| Crystal | Theory | Result |
|---|---|---|
| a-Ti₀.₃₃(Si,Ge)0.67/Si₀.₅Ge₀.₅ (contact sample 1, dopant: S on Ge, plane 2, site 3, NN: 1 Ge, 3 Si) | r2SCAN (VASP, relaxed) | E_seg (bulk → site) -0.811 eV; electron barrier height shift -0.716 eV; volume increase due to the dopant -3.83 Å^3 |
| chemisorbed O on 1 ML Ti/Mo(110) | PET-MAD (a learned potential) | adsorption energy of oxygen at a coverage of 1/4 ML -6.50 eV; incremental adsorption energy of O from 1/4 to 1/2 ML coverage -6.46 eV; differential adsorption energy of oxygen on going from 1/2 to 1 monolayer -5.82 eV; out-of-plane O vibration frequency at 1/4 monolayer 496 cm^-1 |